First-principles data

Q: What does HSE06-D3(BJ)//r2SCAN+rVV10 give for the ligand transfer F* + SiHCl(CH3)2 → H* + SiFCl(CH3)2, which hands H to a top Hf atom (originally bonded to 5 F and 3 O) on fluorinated monoclinic HfO$_{2}$(-111) surface at a F coverage of 18.3 nm⁻² (1.31 nm² cell) (remark: not checked against measurements; the product has a lower form; the starting site has a lower form; the surface is metastable, as it has a lower form)?
A: The net reaction energy including product desorption, relative to the separated reactants is 0.73 eV and the desorption energy of the volatile product is 0.60 eV.

Q: What does r2SCAN give for $\mathrm{V_{Al}}$–$\mathrm{Mg_{Al}}$ in wurtzite AlN (space group P6$_{3}$mc, no. 186) (net spin 3 μB at charge -1 and 2 μB at charge -2) (remark: the spin is unsure; the pair isn't bound at some charges; such energies were too low in their lab check)?
A: The classical (Franck-Condon) emission energy for radiative electron capture at charge -1 is 2.58 eV, the vertical excitation energy from the defect level to the CBM, initial charge state -2 is 3.61 eV, the vertical emission energy for radiative capture of a hole by the defect in charge state -2 is 1.29 eV and the vertical excitation energy from the VBM to the defect level, initial charge state -1 is 2.33 eV.

Q: What does r2SCAN+rVV10 give for a surface In atom (bonded to 3 P, and to N of the adsorbate; 0.2 Å below the adsorbate-free surface's top heavy atom; one of 2 alike) beside reacted Sn(NMe2)4 (split into C6H18N3Sn (on In) and C2H6N (on P)) on bare InP (110) substrate (coverage 0.68 per nm²) (remark: other products may be lower)?
A: The minimum bond distance r$_{min}$(In–P) is 2.53 angstrom, the longest In–P bond is 2.58 angstrom and the In(surface)-N(adsorbate) bond distance is 2.23 angstrom.

Task: estimate the r2SCAN+rVV10 result for (Bi, Sc) co-substituted perovskite SrTiO$_{3}$ (2 Bi on Sr sites and 2 Sc on Ti sites per 8 formula units) (one quasi-random cell, stress-free, space group Cc, pseudocubic axes a ≤ b ≤ c) (remark: not checked against measurements; omits the quantum motion that keeps real SrTiO3 non-polar; includes local shifts around the defects).
Answer: polar displacement parallel to a averaged over titanium sites 0.067 angstrom, mean polar off-centring of titanium along the b axis 0.094 angstrom and avg. Ti polar shift ∥ c 0.094 angstrom

Q: What does DD-PBE0 on HSE06 geometries give for $\mathrm{Mg_{Ga}}$–$\mathrm{Mg_{Ga}}$ in monoclinic Ga$_{2}$O$_{3}$ (charge 0, spin 1, on the Ga site with 4 O at a mean 1.84 Å and the Ga site with 6 O at a mean 2.00 Å, about C1 symmetry, nucleus: Ga with 4 O at 1.82 to 1.88 Å, 1.88 Å from the atom with the most spin) (remark: the isotropic part lacks core polarization)?
A: The A$_{iso}$(⁶⁹Ga) is -38.2 MHz and the b(⁶⁹Ga) (axial hf term, A∥ = a + 2b) is -0.57 MHz.

Task: estimate the harmonic transition-state theory on rev-vdW-DF2 result for the surface reaction Co(cyclo[CCHCHCHCH])(CO)$_{2}$_ads → Co(CO)$_{2}$_ads + cyclo[CCHCHCHCH]_ads on Co(0001) (remark: this method missed its lab check on barriers; a ligand is bound by another atom than usual; an adsorbate's ring lies on the surface, and has nearly left its metal).
Answer: log10 k$_{f}$(200 °C) in s⁻¹ 4.4, log10 k$_{f}$(300 °C) in s⁻¹ 5.9 and log10 k$_{f}$(400 °C) in s⁻¹ 6.9

Task: estimate the LAK on r2SCAN geometries result for an O atom (bonded to 1 In, 1 Ga and 1 Zn; 3.75 Å from the defect) at an O vacancy (charge +2; the missing O was bonded to 2 Ga and 1 Zn; nearest metals Ga at 1.9 Å, Zn at 2.1 Å, Ga at 2.6 Å, Ga at 3.2 Å and Zn at 3.3 Å) in a-In–Ga–Zn–O with cation ratio In:Ga:Zn = 1:3:2 (remark: such values missed their lab check; a learned potential made the glass).
Answer: ¹⁷O C_Q 3.49 MHz

Task: estimate the LDA result for P21/c HfO$_{2}$ with 6.25% of the cations replaced by Ca and 6.25% by W (stress-free, one quasi-random Hf28Ca2W2O64 cell) (remark: not checked against measurements).
Answer: energy relative to the polar o-phase (Pca2_1) -38.3 meV per formula unit

Q: What does r2SCAN with a full core hole give for an O atom (of a hydroxyl; neighbours Ga at 1.87 Å (which has 4 O), Ga at 2.20 Å (5 O), Ga at 2.31 Å (5 O); H at 1.008 Å; 1.01 Å from the defect) at interstitial H (charge +1; as a hydroxyl; nearest metals Ga at 2.2 Å, Ga at 2.4 Å, Ga at 2.7 Å, Ga at 2.7 Å and Ga at 2.8 Å) in non-crystalline In-Ga oxide of metal composition In:Ga = 1:2 (1 eV broadening, energy scale calibrated to ZnO's measured peak) (remark: not checked against measurements; a learned potential made the glass; includes a lasting rearrangement of the glass)?
A: The cross section at the 1st of 2 maxima in the O K-edge NEXAFS spectrum is 1.07 Mb and the maximum cross-section σ$_{max}$ of O K-edge absorption peak 2 of 2 is 1.66 Mb.

Task: estimate the transition-state theory on r2SCAN+rVV10 result for the reaction N-SiH2(SiH3)* + NH3 → N-SiH2(NH2)* + SiH4 (co-reactant's ligand exchange; following N-H* + Si3H8 → N-SiH2(SiH3)* + SiH4; the grafted Si is bonded to one NH of the surface) on NH$_{2}$/NH-terminated β-Si$_{3}$N$_{4}$(0001) (6.0 and 6.0 nm⁻², respectively) (1.50 nm² cell) (remark: this method missed its lab check on barriers).
Answer: log10(r/s⁻¹) per free site from the gas at 1 Torr and 100 °C -10.6, log10(r/s⁻¹) per free site from the gas at 1 Torr and 200 °C -8.2, log10(r/s⁻¹) per free site from the gas at 1 Torr and 300 °C -6.6, log10(r/s⁻¹) per free site from the gas at 1 Torr and 400 °C -5.5, log10(k/s⁻¹) from the adsorbed state at 100 °C -3.8 and log10(k/s⁻¹) from the adsorbed state at 200 °C -0.6

Task: estimate the r2SCAN+rVV10 on rev-vdW-DF2 geometries result for an ordered monolayer of the silanetriol C6H3F5O3Si (O-H* + R-Si(OH)3 → O-Si(OH)2R* + H2O, R = pentafluorophenyl) on α-quartz SiO$_{2}$(0001) surface with a geminal silanol density of 9.7 nm⁻² (2.44 molecules per nm², 1 per cell) (remark: not checked against measurements; the silanes aren't cross-linked).
Answer: per-molecule reaction energy ΔE$_{r}$ (from the uncoated surface and gaseous reactant, ΔE$_{r}$ < 0 favorable) -0.84 eV

Task: estimate the PBE0-D3(BJ)//ωB97X-D3(BJ) result for the gas-phase dissociative ionization e⁻ + BCl2(hfac) → BCl2⁺ + hfac + 2 e⁻ (hfac: hexafluoroacetylacetonato) (remark: not checked against measurements).
Answer: thermodynamic energy threshold E$_{thr}$ at 0 K 12.84 eV

Q: What does rev-vdW-DF2 give for the decomposition of CH$_{3}$CH(CH$_{3}$)NCHCH* into CH$_{3}$CH(CH$_{2}$)NCHCH* and H* over Ni/Si-terminated NiSi(010) (lattice constants ordered b < a < c)?
A: The C-H bond length in the transition state (breaking bond) is 1.55 angstrom, the absolute value of the transition-state imaginary frequency, frozen slab is 731 cm^-1, the total net Bader charge of the adsorbed species in the TS geometry is -1.49 e and the zero-point energy contribution to the forward activation barrier is -0.15 eV.

Task: estimate the ωB97M-V//ωB97X-D3(BJ) result for the gas-phase formation of SiH(CH$_{2}$CH$_{3}$)$_{3}$ and Zn(C$_{2}$H$_{5}$)Cl from SiHCl(CH$_{2}$CH$_{3}$)$_{2}$ and Zn(C$_{2}$H$_{5}$)$_{2}$ via ligand exchange (remark: not checked against measurements).
Answer: ΔH$_{rxn}$ at 298 K -59.6 kJ/mol, Gibbs free energy change for the reaction at 100 °C and 1 bar -52.9 kJ/mol, Gibbs free energy change for the reaction at 200 °C and 1 bar -51.2 kJ/mol, Gibbs free energy change for the reaction at 300 °C and 1 bar -49.5 kJ/mol and Gibbs free energy change for the reaction at 400 °C and 1 bar -47.8 kJ/mol

Q: What does r2SCAN give for an O atom (bonded to 3 Ga; 3.80 Å from the defect) at an O vacancy (charge 0; the missing O was bonded to 3 Ga; nearest metals Ga at 1.6 Å, Ga at 1.6 Å, Ga at 2.9 Å, Zn at 3.7 Å and Ga at 3.7 Å) in non-crystalline Ga-Zn oxide of metal composition Ga:Zn = 5:1 (remark: not checked against measurements; a learned potential made the glass; with the core hole its sign may differ)?
A: The initial-state contribution to the O 1s binding energy shift from the average over O atoms in the defect-free film is 0.12 eV and the ΔE$_{B}$(O 1s, initial state) with respect to the same site in the defect-free cell is 0.20 eV.

Task: estimate the RPBE//rev-vdW-DF2 result for the elementary step CH$_{3}$CH$_{2}$I* → C$_{2}$H$_{5}$* + I* over Mo(110) in the presence of 1.7 adsorbed PhEt molecules per nm² (1.75 nm² cell, PhEt: ethylbenzene) (remark: a structure isn't fully relaxed; the search may have missed a lower arrangement of the layer; any barrier to entering the layer is left out).
Answer: transition-state energy relative to the gas-phase reactant 0.26 eV

Task: estimate the PBE0-D3(BJ)//ωB97X-D3(BJ) result for the gas-phase abstraction NbH3Cp2 + CH3 → NbH2Cp2 + CH4 (remark: the same calculation in ωB97M-V missed its lab check on activation energies).
Answer: enthalpy barrier at 298 K with respect to the free reactants on the doublet potential energy surface -2.4 kJ/mol

Q: What does ωB97M-V/SMD//B3LYP-D4 give for the aqueous oxidation of the Si-Si bond of SiH(OSiH3)2-SiH3 (a cluster model of silicon's native oxide) by H2SO5 (3 further explicit waters, etchant at 1 mol/L, its parts already together, an alternative to the lowest path found, multistep oxidation) (remark: this method missed its lab check)?
A: The activation free energy at 25 °C (largest rise from the reactants or any earlier minimum) is 105.5 kJ/mol.

Q: What does HSE06 give for an O vacancy near the interface of Hf0.5Zr0.5O2/SiO2 on Si(001) (1.0 Å into the amorphous SiO2 from interface 4, the lower (001) face of Si against SiO2, at a site bonded to 2 Si) (remark: one site in one model; one charge is only metastable; this method missed its lab check; includes rebonding)?
A: The mass-weighted displacement ΔQ between charge states +1 and 0 is 11.0 amu^½ Å.

Task: estimate the HSE06 result for $\mathrm{Ge_{Y}}$ in cubic Y$_{2}$O$_{3}$ (space group Ia-3, no. 206) (on the Y site with 6 O neighbours at a mean 2.28 Å, net spin 1 μB at charge -2 and 0 μB at charge -3).
Answer: (2-/3-) level relative to the valence band maximum 5.28 eV and (2-/3-) level's depth below the conduction band minimum 0.38 eV

Task: estimate the ωB97M-V//ωB97X-D3(BJ) result for the gas-phase dissociation SbCl3(SMe2)⁻ → SbCl2(SMe2) + Cl⁻ (remark: not checked against measurements).
Answer: ΔE of dissociation at 0 K 1.52 eV

Q: What does ωB97X-D3(BJ) give for the product complex for the gas-phase ligand-exchange reaction Ga(C$_{2}$H$_{5}$)F$_{2}$ + Zn(C$_{2}$H$_{5}$)$_{2}$ → Ga(C$_{2}$H$_{5}$)$_{2}$F + Zn(C$_{2}$H$_{5}$)F (singlet)?
A: The entropy relative to the separated reactants at 298 K and 1 bar is -175.3 J/(mol K), the F–Zn distance for the extra bond between the two reactants is 1.97 angstrom, the MBO of the extra F–Zn bond between the two reactants is 0.38 and the Σq_Hirshfeld (atoms of reactant 1) is -0.21 e.

Q: What does r2SCAN-D4/SMD//B3LYP-D4 give for water attack on cluster-modeled SiO$_{2}$ (Si(OH)$_{3}$-OSi(OH)$_{2}$F) with Si-O bond rupture in aqueous solution (3 further explicit waters, in pure water, associative path) (remark: this method missed its lab check; the change with temperature is unreliable)?
A: The base-10 logarithm of the per-bond Eyring rate (s⁻¹) in neat water at 80 °C is 1.8 and the base-10 logarithm of the per-bond Eyring rate (s⁻¹) in neat water at 160 °C is 1.9.

Task: estimate the r2SCAN result for a Ga atom (bonded to 4 O; 3.26 Å from the defect) at an O vacancy (charge +2; the missing O was bonded to 3 Ga; nearest metals Ga at 2.7 Å, Ga at 2.7 Å, Ga at 3.3 Å, Zn at 3.3 Å and Ga at 3.3 Å) in amorphous Ga-Zn oxide (Ga:Zn = 2:1) (remark: such values missed their lab check; a learned potential made the glass).
Answer: ⁷¹Ga C_Q -30.5 MHz and electric field gradient asymmetry parameter 0.41

Q: What does optB88-vdW//rev-vdW-DF2 give for cyclo[C(CO)CHCHCHCH]* on Pt(111) (remark: the same calculation in rev-vdW-DF2 missed its lab check on binding energies)?
A: The Gibbs adsorption energy within the harmonic approximation at 200 °C and 10 Pa is -1.53 eV, the Gibbs adsorption energy within the harmonic approximation at 300 °C and 10 Pa is -1.22 eV and the Gibbs adsorption energy within the harmonic approximation at 400 °C and 10 Pa is -0.91 eV.

Q: What does DD-r2SCAN give for $\mathrm{N_{Si}}$–$\mathrm{Au_{Si}}$ in diamond cubic Si (in its lowest form at each charge) (remark: the spin is unsure)?
A: The (0/-) level relative to the valence band maximum is 0.73 eV, the pressure dependence of the (0/-1) level above E$_{V}$, d(E$_{T}$ − E$_{V}$)/dP is 0 meV/GPa and the pressure derivative of the (0/-1) level depth below the conduction-band minimum is -17 meV/GPa.

Q: What does r2SCAN give for Rh diffusion via vacancies in Ni$_{2}$Si (space group Pnma, no. 62) (on Ni's site, paired with a vacancy of Ni, axes b < a < c, rich limits set by the pure elements or spontaneous vacancies, ignoring other compounds) (remark: this method missed its lab check; diffusion in real samples may be far faster)?
A: The activation energy of diffusion with equilibrium vacancies, Ni-rich is 2.30 eV and the activation energy of diffusion with equilibrium vacancies, Si-rich is 1.51 eV.

Task: estimate the optB86b-vdW result for a heterostructure of monolayer PtSe$_{2}$ on polar monolayer CuGaP$_{2}$Se$_{6}$ (√3×√3 on 1×1 cells, rotated by 30°, the polar layer strained to fit, the polar layer's dipole towards PtSe2, which lies on its side with the Cu) (remark: not checked against measurements).
Answer: CBM of PtSe$_{2}$ relative to the CBM of the polar layer 0.099 eV and conduction-band minimum (CBM) energy of PtSe$_{2}$, with the vacuum level below the polar layer set to zero -4.823 eV

Q: What does HSE06 give for $\mathrm{H_{i}}$–$\mathrm{Sc_{Zr}}$ in baddeleyite (ZrO$_{2}$) (charge -1, spin 1/2, about C1 symmetry, nucleus: Zr with 7 O at 2.09 to 2.26 Å, 3.35 Å from the atom with the most spin) (remark: this charge is never the stable one)?
A: The Voronoi atomic spin population ρ is 0.134 electrons, the s-projected spin magnetization within the atom's PAW sphere is 0.011 electrons, the integrated d spin density inside the atomic PAW sphere is 0.097 electrons and the f-electron spin density integrated over the atomic PAW sphere is 0.001 electrons.

Task: estimate the r2SCAN result for an In atom (bonded to 6 O; 3.84 Å from the defect) at an O vacancy holding two H (charge +2; as one H on metal and a hydroxyl; the missing O was bonded to 4 In; nearest metals In at 2.1 Å, In at 2.2 Å, In at 2.5 Å, In at 2.6 Å and Ga at 3.6 Å) in non-crystalline In-Ga oxide of metal composition In:Ga = 2:1 (remark: not checked against measurements; a learned potential made the glass; without the cell's charged background, about 0.2 eV higher per unit of positive charge; with the core hole its sign may differ).
Answer: initial-state contribution to the In 1s binding energy shift from the average over In atoms in the defect-free film -0.25 eV and ΔE$_{B}$(In 1s, initial state) with respect to the same site in the defect-free cell 0.03 eV

Task: estimate the LAK with a full core hole on r2SCAN geometries result for an O atom (neighbours In at 2.03 Å (which has 5 O), In at 2.04 Å (6 O), In at 2.10 Å (6 O)) in non-crystalline In-Ga oxide of metal composition In:Ga = 1:1 (defect-free, quenched sample 7, 1 eV broadening, energy scale calibrated to ZnO's measured peak) (remark: not checked against measurements; a learned potential made the glass).
Answer: cross section at the 1st of 2 maxima in the O K-edge NEXAFS spectrum 0.95 Mb and maximum cross-section σ$_{max}$ of O K-edge absorption peak 2 of 2 0.79 Mb

Task: estimate the PBEsol ΔSCF on r2SCAN+rVV10 geometries result for a C atom (bonded to H and 2 C; C-C 1.36 to 1.48 Å) of intact adsorbed Pt(MeCp)Me3 on bare Ge(100), with buckled dimers (p(2×2)) (coverage 0.78 per nm²) (remark: its lab check passed, but had no case like this; partly dissociated, with a bond stretched by over 18%; at best metastable, as a reacted form is lower; less sure, as electrons probably drifted into a level that the hole pulls down).
Answer: BE(C 1s) relative to E$_{vac}$ of the surface prior to adsorption (single-line experimental calibration) 288.87 eV